DFT-r2SCAN predicts that an O atom (bonded to 1 Ga and 3 Zn; 3.10 Å from the defect) at interstitial H (charge +1; as a hydroxyl; nearest metals Zn at 2.5 Å, Zn at 2.5 Å, In at 2.6 Å, Zn at 2.7 Å and Ga at 3.1 Å) in amorphous form of InGaZnO$_{4}$ (remark: not checked against measurements; a learned potential made the glass; includes a lasting rearrangement of the glass; without the cell's charged background, about 0.2 eV higher per unit of positive charge; with the core hole its sign may differ) has an initial-state O 1s binding-energy shift (relative to its element's mean in the defect-free film) of 0.78 eV and an initial-state O 1s binding-energy shift (relative to the same atom without the defect) of 0.07 eV.